Simulation summary

defect chalcopyrite CdAl2Te4, anion: Te | r²SCAN | ΔE_hydrolysis (to H2Te): -1.34 eV per H₂O
kotulskite (PdTe), anion: Te | r²SCAN | ΔE_hydrolysis (to H2Te): 1.07 eV per H₂O